First-principles data

| Crystal | Symmetry | Theory | Remark | Enthalpy of formation [eV per atom] |
|---|---|---|---|---|
| Cu2Sc2STe3 | C2 | optB88-vdW | - | -0.94 |
| cubic VTaSc6O2 | Fm-3m, No. 225 | DFT-r2SCAN | - | -1.19 |
| monoclinic GaAg3La2 | Cm, No. 8 | DFT-HSE06 | - | -0.41 |
| tetragonal AlMn2Si | P4/mmm, No. 123 | DFT-HSE06 | doubtful: the cells may be in different spin or electronic states, so their differences needn't come from the stated change | 0.36 |
| tetragonal Zr2SiGeO8 | I-4m2, No. 119 | LAK | doubtful: it includes the strain energy of another functional's geometry | -3.16 |
| orthorhombic Sb2S5 (antimony pentasulfide) | Fdd2, No. 43 | BLYP | - | -0.16 |
| TaRu2Ag | I-4m2 | r²SCAN-L | - | 0.18 |
| orthorhombic InVTa | Imma, No. 74 | DFT-r2SCAN | - | 0.21 |
| cubic BiCu3Se4 | P-43m, No. 215 | PET-OMat-S (machine-learned potential) | - | -0.19 |
| cubic IrLiRb2O6 | Fm-3m, No. 225 | DFT (LDA) | - | -1.34 |
| tetragonal In8Bi2NiCu | I4/mmm, No. 139 | DFT-r2SCAN | - | -0.03 |
| tetragonal In3Hg2Li3Te8 | P-4, No. 81 | DFT-PBEsol | - | -0.47 |
| YAlPAs | P3m1 | MACE-MPA-0 (machine-learned potential) | - | -0.66 |
| tetragonal ZnK2GeO4 | I-4, No. 82 | DFT-PBEsol | - | -1.75 |
| InGa4As2N2Sb | Cm | DFT-r2SCAN | - | -0.21 |
| trigonal K2PbCl6 (potassium hexachloroplumbate) | P-3m1, No. 164 | DFT-PBEsol | - | -1.31 |